First-principles data

HSE06 on r2SCAN geometries gives titanium diffusing by the vacancy mechanism in Mo2C (Pbcn) (substituting for Mo, with an Mo vacancy partner, cell setting a < c < b) (remark: not checked against measurements; activation energies built on it missed their lab check) a upper bound on the migration barrier (within the (010) plane) of 2.88 eV.